Simulation summary

Q: What does PET-OMAD-S (machine-learned potential) give for GaP (P6_3/mmc)?
A: The energy relative to zinc blende is 377.6 meV/atom.

Q: What does revPBE give for ZnO (remark: doubtful: it includes the strain energy of another functional's geometry)?
A: The energy relative to zinc blende is -7.42 meV/atom.

Q: What does PBEsol+D3(BJ) give for ZnSe (P6_3/mmc) (remark: doubtful: it includes the strain energy of another functional's geometry)?
A: The energy relative to zinc blende is 219.9 meV/atom.

Task: estimate the PET-OMAD-S (machine-learned potential) result for AlSb (Immm).
Answer: energy relative to zinc blende 168.1 meV/atom

Q: What does r²SCAN give for rock-salt CdS (Fm-3m) (started as rocksalt) (remark: doubtful: it includes the strain energy of another functional's geometry)?
A: The energy relative to zinc blende is 84.44 meV/atom.

Task: estimate the WC result for 4H-SiC (relaxed from P63mc polymorph 1) (remark: doubtful: it includes the strain energy of another functional's geometry).
Answer: energy relative to zinc blende -1.01 meV/atom